[transition-state theory on RPBE with r²SCAN+rVV10's prefactor] Mg_1 on Au(100) (remark: the same calculation in r2SCAN+rVV10 missed its lab check on barriers): hopping rate per path in the easiest direction at 25 °C = 110 s⁻¹, hopping rate per path in the easiest direction at 100 °C = 16000 s⁻¹, hopping rate per path in the easiest direction at 250 °C = 4.5e+06 s⁻¹, hopping rate per path in the easiest direction at 400 °C = 1e+08 s⁻¹